K4P3 (space group Cmcm)
functional: r²SCAN+rVV10
Pugh's ductility index (B/G): 1.57
compressional wave velocity: 4.42 km s⁻¹
transverse speed of sound: 2.59 km s⁻¹
average sound velocity: 2.87 km s⁻¹
Θ_D: 278 K
minimum lattice thermal conductivity κ_min: 0.56 W/mK

K2InGaBr4 (space group P2/m)
functional: r²SCAN+rVV10
electron effective mass m*: 0.48 m_0